Simulation summary

amorphous HfO2 with 6.7 OH per nm², reaction O-H* + ZnEt2 → O-ZnEt* + C2H6 (ZnEt2 = diethylzinc), 1.19 nm² cell, gas at 10 Pa / transition-state theory on rev-vdW-DF2//r2SCAN+rVV10 (remark: this method missed its lab check on sticking probabilities; one patch of a glass that a learned potential made) / log10 of the net rate per site in s⁻¹, ignoring competing reactions (150 °C) 1.4 / log10 of the net rate per site in s⁻¹, ignoring competing reactions (250 °C) 0.9 / log10 of the net rate per site in s⁻¹, ignoring competing reactions (350 °C) 0.6 / log10 of the net rate per site in s⁻¹, ignoring competing reactions (450 °C) 0.4
bare TiN(100), reaction Ru(cymene)(chd) → Ru(chd)* + cymene* (Ru(cymene)(chd) = (1,3-cyclohexadiene)(p-cymene)ruthenium) at a full inhibitor layer of acetic acid (bound by AcOH → C2H3O2* + ½ H2; 5.6 per nm²), 1.78 nm² cell, gas at 10 Pa / transition-state theory on rev-vdW-DF2//r2SCAN+rVV10 (remark: not checked against measurements; a surface atom is drawn up, over an unknown barrier; from a constrained structure, not a true saddle; its electronic state is in doubt; the inhibitors move aside, over an unknown barrier; with estimated vibrations) / log10 of the rate constant of the reaction from the adsorbed state in s⁻¹ (250 °C) -48.7
amorphous SiO₂ with 4.1 OH/nm², reaction O-H* + LaCp3 → O-La(C5H5)2* + CpH (LaCp3 = tris(cyclopentadienyl)lanthanum) at a full inhibitor layer of (dimethylamino)trimethylsilane (bound by SiMe3(NMe2) + H* → SiC3H9* + C2H7N; 2.8 per nm²), less one molecule per cell,, 1.45 nm² cell / optB88-vdW//r2SCAN+rVV10 (remark: not checked against measurements; one patch of a glass that a learned potential made; the slab has a lower form) / transition-state energy (relative to the separated reactants) -0.62 eV / activation barrier (from the adsorbed state) 0.66 eV / shift of the transition-state energy by the inhibitor (inhibited less uninhibited surface, each at its best site) 0.52 eV / reaction energy (from the separated reactants to the adsorbed products) -1.08 eV / reaction energy (from the separated reactants to the separated products) -0.68 eV